harmonic transition-state theory on optB88-vdW//rev-vdW-DF2 predicts that the reaction Ni(Me-amd)2* → Ni(CH3NC(CH3)NCH2)(Me-amd)* + H* on Al/Ni-terminated NiAl(110) precovered with 1.8 CH3CH(CH2)CH3 per nm² (1.64 nm² cell, Me-amd: N,N'-dimethylacetamidinate) (remark: the same calculation in rev-vdW-DF2 missed its lab check on clean surfaces' barriers; may be too fast, as any rise to the separated fragments isn't counted) has a base-10 logarithm of the forward reaction rate constant in s⁻¹ at 200 °C of 1.9, a base-10 logarithm of the forward reaction rate constant in s⁻¹ at 300 °C of 3.8, a base-10 logarithm of the forward reaction rate constant in s⁻¹ at 400 °C of 5.1 and a log10 of the reactive sticking coefficient at 300 °C, neglecting site blocking by the layer of 0.0.
r²SCAN on HSE06 geometries gives the S-vacancy pair (S$_{N}$–Va$_{N}$) in GaN (charge +1, spin 1/2, about C1 symmetry, nucleus: Ga with 3 N at 1.93 to 1.98 Å, 3.09 Å from the atom with the most spin) (remark: the isotropic part lacks core polarization; in a test radical the isotropic part was over 25% off the all-electron value) a ⁶⁹Ga isotropic hyperfine coupling of 772 MHz and a ⁶⁹Ga anisotropic hyperfine parameter b (A∥ = a + 2b) of 35.9 MHz.
r²SCAN molecular dynamics gives the recoil ejection of TiH from the surface of initially bare TiN(100), then modified (added H: 5.6 per nm²) (kick along the outward normal to the group TiH as a whole, which has 4 Ti-N and 1 Ti-H bonds to the surface and whose Ti lies 2.19 Å below the highest atom, 0.71 nm² cell at 0 K, one trajectory after a recoil of 8.847 eV) a normal kinetic energy of TiH at 102.74 fs of 0.93 eV and a normal kinetic energy of TiH at 131.24 fs of 0.72 eV.
transition-state theory on r²SCAN+rVV10 gives the reaction La-O + NH3 → La-NH2 + H-O of one molecule with one La-O bond in amorphous La2O3 (at one 2.36 Å bond picked as typical, with the attacked La bonded to 6 O, and the leaving O to 4 La at angles of 100°, 120° and 133° to the bond) (remark: not checked against measurements; a learned potential made the glass; other bonds change too; includes the molecule's move from another atom, where it may react more easily; the attacked bond doesn't fully break; a higher saddle may lie on the way; no tunnelling or back reaction) a log₁₀ A (pre-exponential factor A in s⁻¹, with zero-point correction, 25 °C) of 15.0, a log₁₀ A (pre-exponential factor A in s⁻¹, with zero-point correction, 400 °C) of 13.9 and a log₁₀ A (pre-exponential factor A in s⁻¹, with zero-point correction, 900 °C) of 13.6.
r²SCAN on HSE06 geometries gives the Sc-Zr pair (Sc$_{Hf}$–Zr$_{Hf}$) in monoclinic HfO$_2$ (charge 0, spin 1/2, about C1 symmetry, nucleus: O with 2 Hf at 2.02 to 2.11 Å and 1 Sc at 2.06 Å, 2.77 Å from the atom with the most spin) an oxygen-17 quadrupole coupling constant (QCC) of 0.91 MHz and a spin density integrated over the atom's Voronoi cell of 0.056 electrons.
a mean-field microkinetic model on optB88-vdW//rev-vdW-DF2 (worse than guessing on published processes) gives thermal ALD of TiSi on Si-terminated TiSi(210) (axes b < c < a) from TiCpCl3, then SiH4 (doses: 10 Pa for 2 s then 100 Pa for 10 s, with 5 s purges) (remark: this model missed its lab check; the model has no sink for the precursor's carbon, so any that stays limits growth; some by-products' volatility is assumed; no growth of TiSi, with solid SiC favoured; that may be false, as this functional puts deposition too far uphill) a net number of Si atoms deposited per unit area per cycle at 400 °C of 0.021 atoms/nm² and a net number of Ti atoms deposited per unit area per cycle at 400 °C of 0.010 atoms/nm².
optB86b-vdW on r²SCAN geometries predicts that Pd migration by the vacancy mechanism in ZrC (Fm-3m) (on C's site, paired with a vacancy of C) (remark: not checked against measurements; activation energies built on it missed their lab check) has a migration energy for three-dimensional diffusion of 3.18 eV and a highest transition-state energy among the impurity hops, referenced to the ground-state impurity–vacancy complex of 1.70 eV.
HISS predicts that the nitrogen dangling bond with two N–Si back bonds near the interface between SiO$_2$ and Si$_3$N$_4$ (4.9 Å into the amorphous Si3N4 from interface 1, total charge +1, reaction: N-H → bare N + H on a nearby anion) (remark: one path at one site in one model; may include a change elsewhere in the stack; the products have a lower arrangement; not checked against measurements) has an energy of the final state relative to the neutral passivated site alone and a hole at the valence edge of amorphous Si3N4 of 1.00 eV.